Calculated properties

TiWC₂ [#160]
functional: DFT-r2SCAN
rigidity modulus: 233 GPa
elastic modulus: 565 GPa

BaLa₄Si₃ [#140]
functional: DFT-r2SCAN
bulk elastic modulus: 50 GPa

Be7O6S [R3]
functional: DD-RSH-CAM
computed VBM–CBM gap: 8.1 eV

(211) L21 Ni₂TaAl surface, NSP calculation
functional: DFT-r2SCAN
work function φ: 4.2 eV

Ti₇Ta₅Pd₁₆ [#47]
functional: DFT-r2SCAN
net magnetization: 0.0 μB per atom

Ca₂Fe₂O₅ [#164]
functional: DFT-HSE06
computed VBM–CBM gap: 3.1 eV

LiMg₆V₆O₁₃ [#148]
functional: DFT-r2SCAN
density: 4.51 g/cm3
crystal binding energy relative to isolated atoms: 5.57 eV per atom

TlTiTe₂ [#164]
functional: DFT-r2SCAN
remark: the magnetic order is undecided
net magnetization: 0.0 μB per atom

KReN₂ [#64]
functional: r²SCAN+rVV10
net magnetization: 0.0 μB per atom

In₂TeSe₄ [#87]
functional: r²SCAN+rVV10
rigidity modulus: 18 GPa
elastic modulus: 44 GPa

(11-22) MgAl₂Te₄ surface [#186]
functional: r²SCAN+rVV10
γ_surf: 0.4 J/m^2

MgAlBO₄ [#62]
functional: DFT-HSE06
E_form: -2.9 eV per atom

Nb2SiS6 [P-3m1]
functional: r²SCAN+rVV10
E_form: -1.0 eV per atom

NaIn₂Ga [#62]
functional: r²SCAN+rVV10
net magnetization: 0.0 μB per atom

TiGe₂O₆ [#31]
functional: DFT-r2SCAN
optical dielectric constant calculated with r2SCAN: 4.92

CrPO₄ [#12]
functional: DFT-r2SCAN
largest site-resolved magnetic moment: 2.34 μ_B
net magnetization: 0.00 T
energy gain of the FM state over the most stable alternative spin configuration: -9 meV per magnetic atom
measured: CrPO4 (β, CrVO4 type, Cmcm): ordered moment = 2.5 μB (for Cr, neutron diffraction)